According to WC, HgS2TeZn2 (space group Cm, #8) has an atomic volume of 23.5 Å³ per atom.
According to mBEEF, Ir2PtCu (space group P4/mmm) has an atomic volume of 13.3 Å³ per atom.
According to r²SCAN, Co3CuHf8 (space group C222, #21) has a D(E) averaged from about 0.4 eV below to about 0.4 eV above EF of 0.995 states/eV per atom.
At the GW (G0W0 from r²SCAN) level, CsK2Ag3C6 (space group C2/m) shows a calculated direct gap Eg,dir of 4.582 eV.